Pd$_4$Pt$_2$Cu$_3$ (C2/m) | DFT (r2SCAN) | average Bader volume of Pd 15.1 Å3 | average Bader volume of Pt 16.7 Å3 | average Bader volume of Cu 10.6 Å3
CaAg5Ga7 (Imm2) | DFT (r2SCAN) | average Bader volume of Ca 14.8 Å3 | average Bader volume of Ag 19.0 Å3 | average Bader volume of Ga 18.1 Å3